Calculated properties

According to DD-PBE0, N_O in low-density a-InGaZnO₄ (5.53 g/cm³) (at an O site originally bonded to Ga at 1.88 Å, Zn at 1.99 Å, Ga at 2.02 Å, In at 2.31 Å) (remark: a learned potential made the glass; not checked against measurements, and a related check on crystals missed; one site in one model) has a (+/−) thermodynamic transition level below the conduction band edge of 1.23 eV and a (+/−) thermodynamic transition level above the valence band edge of 2.39 eV.
According to HSE, interstitial O in amorphous In-Ga-Zn oxide (In:Ga:Zn = 5:1:3) (at a site where it rests at charge 0 as a peroxide ion, with O bonded to Ga at 2.03 Å, Zn at 2.14 Å, In at 2.37 Å, and O bonded to Zn at 2.13 Å, Zn at 2.21 Å, In at 2.31 Å) (remark: a learned potential made the glass; not checked against measurements, and a related check on crystals missed; the RPA puts such levels lower in energy; one site in one model) has a (0/2−) thermodynamic transition level below the conduction band edge of 0.64 eV.